Calculated properties

According to r2SCAN, N at the Ir/β-Si3N4 coincidence phase boundary, (111) plane of Ir against (0001) plane of β-Si3N4 (areal solute density 1/1.60 nm⁻², commensurate 25:3 surface cells, θ = 30°, ε(Si3N4) = 3.2%, 3.2%) (remark: not checked against measurements; an idealized interface, with no sites tried inside the Si3N4) has an E_seg,FS (interstitial site in bulk Ir, solute on the Ir fracture surface, negative if favourable) of -3.04 eV.